First-principles data

When the reaction Mo(PhEt)2* + O* → Mo(cyclo[C(CHCH3)CHCHCHCHCH])(PhEt)* + OH* on Mo(110) precovered with 4.6 O per nm² (1.75 nm² cell, PhEt: ethylbenzene) is calculated with r2SCAN+rVV10//rev-vdW-DF2 (remark: the same calculation in rev-vdW-DF2 missed its lab check on clean surfaces' barriers; the clean surface's cell may differ in width), the coverage-induced shift of the transition-state energy from its clean-surface value, both relative to the gas phase is 0.79 eV. We ran r2SCAN+rVV10//rev-vdW-DF2 on the reaction Ru(EtCp)(dmpd)* → Ru(CH3C(CH)CHC(CH2)CH3)(EtCp)* + H* on Ru(0001) precovered with 0.6 dmpd per nm² (1.59 nm² cell, dmpd: 2,4-dimethylpentadienyl) (remark: the same calculation in rev-vdW-DF2 missed its lab check on clean surfaces' barriers; it binds differently on the clean surface) and found that its coverage-induced shift of the transition-state energy from its clean-surface value, both relative to the gas phase is 0.33 eV.